Simulation summary

According to r2SCAN+rVV10, a surface Mo atom (bonded to 10 Mo, and to C of the adsorbate; 0.1 Å above the adsorbate-free surface's top heavy atom; one of 2 alike) beside intact adsorbed SiMe3(NHSiMe3) on bare Mo(110) (coverage 0.89 per nm²) has a shortest bond length Mo-Mo of 2.69 Å, a longest bond length Mo-Mo of 3.15 Å and a bond length Mo-C (to the adsorbate) of 2.64 Å.